{"formula": "tetragonal Ti2Pt2PbSi", "sg": "P-4m2", "xc": "WC", "computed E_g [eV]": 0.80}